Computed values

| compound | symmetry | system | method | Ag acceptor binding energy measured from the VBM [eV] | depth of the defect's deepest level from the nearer band edge [eV] |
|---|---|---|---|---|---|
| orthorhombic CdSiP₂ | Pna2₁ | point defect Ag_{Cd} | r²SCAN+rVV10, against HSE06's band edges | 0.11 | 0.11 |